Computed values

Within HSE06, tetragonal CuRu2Sc3 (110) (P4/mmm) (4.5 Å thin film) is found to have a density of electronic states g(E) within roughly 0.2 eV on either side of the Fermi level of 0.645 states/eV per atom.
Within PBEsol, hexagonal Pd3Pt3Mo (0001) (P63/m) (9.0 Å thin film) is found to have a density of electronic states g(E) within roughly 0.2 eV on either side of the Fermi level of 0.925 states/eV per atom.
A (100) film of HfRhPtIn (about 8 Å thick) was studied in r²SCAN, where its density of electronic states g(E) within roughly 0.2 eV on either side of the Fermi level equals 0.569 states/eV per atom.
tetragonal ordered W0.5Mo0.5GeSi (110) (P4/mmm) (9.2 Å thin film) was studied in rev-vdW-DF2, where its density of electronic states g(E) within roughly 0.2 eV on either side of the Fermi level equals 0.556 states/eV per atom.
tetragonal NiPd2Pt3Co4 (110) (P4/mmm) (5.6 Å thin film) was studied in r²SCAN, where its density of electronic states g(E) within roughly 0.2 eV on either side of the Fermi level equals 0.947 states/eV per atom, its spin polarization around the Fermi energy equals -69.44 % and its maximum local spin moment equals 2.271 Bohr magnetons.
Within PBEsol, monoclinic IrMgO4 (001) (P21/c) (7.5 Å thin film) is found to have a density of electronic states g(E) within roughly 0.2 eV on either side of the Fermi level of 0.758 states/eV per atom.
Within BEEF-vdW, rhombohedral RhTeS2 (R-3m) is found to have a density of electronic states g(E) within roughly 0.2 eV on either side of the Fermi level of 0.316 states/eV per atom and an avg. Fermi velocity vF of 5.876 10⁵ m/s.
hexagonal GaNi2Ca (10-10) (P63/mmc) (3.5 Å thin film) was studied in HISS (remark: doubtful), where its density of electronic states g(E) within roughly 0.2 eV on either side of the Fermi level equals 0.569 states/eV per atom.
rhombohedral MoTa6 (R-3) was studied in PBEsol, where its density of electronic states g(E) within roughly 0.2 eV on either side of the Fermi level equals 1.102 states/eV per atom.
Within BEEF-vdW, tetragonal RuTi2 (I4/mmm) is found to have a density of electronic states g(E) within roughly 0.2 eV on either side of the Fermi level of 1.011 states/eV per atom and an avg. Fermi velocity vF of 2.931 10⁵ m/s.
A 2D slab of monoclinic W3NbS8 (Pm) (1L nanosheet) was studied in rev-vdW-DF2, where its density of electronic states g(E) within roughly 0.2 eV on either side of the Fermi level equals 0.280 states/eV per atom.
hexagonal NiGe (10-10) (P6/mmm) (14.3 Å thin film) was studied in LDA, where its density of electronic states g(E) within roughly 0.2 eV on either side of the Fermi level equals 0.647 states/eV per atom.